zinc-blende GaSb in F-43m, (110) surface, 4.4 Å film by revPBE (remark: doubtful: it includes the strain energy of another functional's geometry) -> E_surf 0.3 J/m^2
C1 Ta1 W1 in P3m1, #156, (11-20) surface, 6.1 Å film by r²SCAN -> E_surf 3.7 J/m^2
Ge2 Ni1 Pt1 in Pmn21, #31, (100) surface, 7.2 Å film by SevenNet-l3i5 (machine-learned potential) -> E_surf 1.1 J/m^2
ordered Sn0.5Ge0.5O2 in P21/c, #14, (010) surface, 9.4 Å film by PBEsol (remark: doubtful: it includes the strain energy of another functional's geometry) -> E_surf 1.1 J/m^2
Ag1 Th2 in I4/mcm, #140, (101) surface, 6.8 Å film by PET-MAD-S 1.6 (machine-learned potential) -> E_surf 1.3 J/m^2
Mg1 Pb1 in C2/m, #12, (001) surface, 16.1 Å film by PBE -> E_surf 0.4 J/m^2
K2PtCl6-type Rb2WCl6, (111) surface, 17.0 Å film by PET-OMAD-S (machine-learned potential) -> E_surf 0.1 J/m^2
Al1 Re2 Sb1 Y2 in Amm2, #38, (010) surface, 4.2 Å film by PET-OMat-S (machine-learned potential) -> E_surf 1.5 J/m^2
Re1 Ru3 in P63/mmc, #194, (0001) surface, 6.5 Å film by PBE -> E_surf 2.7 J/m^2
O1 Ti2 Zr1 in Cmmm, #65, (100) surface, 7.0 Å film by PBE -> E_surf 1.8 J/m^2
orthorhombic FeTe2, (010) surface, 9.2 Å film by PBEsol (remark: doubtful) -> E_surf 1.1 J/m^2
Co1 Mo1 Ta2 in Fm-3m, #225, (110) surface, 8.8 Å film by PET-OMat-S (machine-learned potential) -> E_surf 2.3 J/m^2
In2GaP3 in Imm2, (100) surface, 8.1 Å film by PBEsol -> E_surf 0.7 J/m^2
OsPtO4 in Cmmm, (010) surface, 6.4 Å film by RPBE -> E_surf 0.5 J/m^2
Hg5S2Se2Te in Imm2, (100) surface, 8.7 Å film by PET-OMat-S (machine-learned potential) -> E_surf 0.1 J/m^2
hexagonal close-packed Lu, (0001) surface, 13.4 Å film by LDA (remark: doubtful: it includes the strain energy of another functional's geometry) -> E_surf 1.3 J/m^2
Ga1 Mg1 O4 Sc1 in R3m, #160, (11-20) surface, 5.0 Å film by SevenNet-0 (machine-learned potential) -> E_surf 1.3 J/m^2
GaAlN2 in P3m1, (11-20) surface, 4.7 Å film by PBE+D3 (remark: doubtful: it includes the strain energy of another functional's geometry) -> E_surf 2.3 J/m^2
2H-GaP, (10-10) surface, 13.5 Å film by r²SCAN (remark: doubtful: it includes the strain energy of another functional's geometry) -> E_surf 0.8 J/m^2 [experiment: GaP (F-43m): surface energy = 2 J/m² (single crystal, (111) face, indentation bend fracture)]
Ge1 O4 Ti1 in P-421m, #113, (001) surface, 11.8 Å film by PBE (remark: doubtful: it includes the strain energy of another functional's geometry) -> E_surf 1.8 J/m^2
rocksalt MgSe, (001) surface, 16.3 Å film by PET-OMAD-S (machine-learned potential) -> E_surf 0.4 J/m^2
As3 Ga2 In2 P1 in R3m, #160, (11-20) surface, 4.1 Å film by r²SCAN (remark: doubtful: it includes the strain energy of another functional's geometry) -> E_surf 0.5 J/m^2
Al2 Cu1 N4 Si1 in P-6m2, #187, (11-20) surface, 4.7 Å film by PBE (remark: doubtful: it includes the strain energy of another functional's geometry) -> E_surf 1.8 J/m^2
Ir1 Si2 Ta1 in Pmn21, #31, (100) surface, 10.3 Å film by PBE -> E_surf 1.3 J/m^2
vacancy-ordered double perovskite Cs2SnCl6 in Fm-3m, (111) surface, 17.9 Å film by PBEsol -> E_surf 0.1 J/m^2
CsCl-type BeCo, (110) surface, 14.5 Å film by MACE-MPA-0 (machine-learned potential) -> E_surf 2.7 J/m^2
Ta2CAl in R-3m, (11-20) surface, 7.7 Å film by PBEsol -> E_surf 2.8 J/m^2
ordered NbAs0.5P0.5 in Imm2, #44, (010) surface, 6.8 Å film by PET-MAD-S 1.6 (machine-learned potential) -> E_surf 2.5 J/m^2
Ir1 Si2 in Fm-3m, #225, (111) surface, 9.8 Å film by PET-OMat-S (machine-learned potential) -> E_surf 1.0 J/m^2
Pd1 S2 in Pbca, #61, (010) surface, 8.4 Å film by PBEsol -> E_surf 0.6 J/m^2
antifluorite Li2Se in Fm-3m, #225, (110) surface, 8.5 Å film by MACE-MPA-0 (machine-learned potential) -> E_surf 0.4 J/m^2
Au4 Ti1 in I4/m, #87, (110) surface, 4.5 Å film by PBE (remark: doubtful: it includes the strain energy of another functional's geometry) -> E_surf 1.2 J/m^2